formula; symmetry; case; functional; result
rock-salt HfN; Fm-3m; Re substituting for Hf, 1 in 16; DFT (r2SCAN); "a-axis length 4.512 Å; avg. dopant–NN distance (6 neighbors) 2.272 Å; relative change in volume per atom -0.869 %"
Ti2Rh; I4/mmm; W substituting for Rh, 1 in 9; DFT (r2SCAN); "a-axis length 3.076 Å; lattice constant c 9.715 Å; avg. dopant–NN distance (8 neighbors) 2.673 Å; relative change in volume per atom 0.788 %"
Cd2HgS3; Cm; Se substituting for S (site 2 of 6), 1 in 18; DFT (r2SCAN); "a-axis length 15.42 Å; unit-cell edge length b 4.186 Å; lattice constant c 9.944 Å; avg. dopant–NN distance (4 neighbors) 2.640 Å; relative change in volume per atom 0.729 %"
Ta3TiVC5; I4mm; -; DFT (r2SCAN); "a-axis length 3.107 Å; lattice constant c 21.90 Å"